{"compound": "neodymium tetraboride (NdB4)", "space_group": "P4/mbm, No. 127", "system": "(110) surface plane, terminated by Nd2B2 over B", "method": "r2SCAN", "work function Φ [eV]": 2.66}
{"compound": "alpha′-gallium(III) sulfide", "space_group": "Cc, No. 9", "system": "S vacancy defect, 4a (0.2, 0.09, 0.63)", "method": "r2SCAN with HSE06 band edges", "(0/2+) charge transition level above the VBM [eV]": 0.52, "(0/2+) charge transition level below the CBM [eV]": 2.43, "(1−/0) charge transition level above the VBM [eV]": 2.44, "(1−/0) charge transition level below the CBM [eV]": 0.51, "(2−/1−) charge transition level above the VBM [eV]": 2.48, "(2−/1−) charge transition level below the CBM [eV]": 0.46}